Computed values

crystal  functional  remark  standard deviation across sites of the minimum activation energy for a single vacancy jump, in the +2 charge state [eV]
O-vacancy defect in an a-In-Ga-O film composition of In:Ga = 1:5 (atomic)  HSE06  a learned potential made the glass; not checked against measurements  0.43